Crystal  Space group  Case  Functional  Remark  Net spin moment of the cell [μB]  Largest spin moment on one atom [μB]
Mg₂Zn₃S₄Se  R3m  neutral vacancy on the Zn sublattice (site 3 of 3), calculated in a cell of 40 atoms  vdW-DF2  doubtful: the moment doesn't fit the electron count, so bands are partly filled on this k-mesh  1.568  0.342